hybrid DFT (HSE06) run on triclinic C32H26CuN8O10 [#2] finished: calculated band gap = 3.76 eV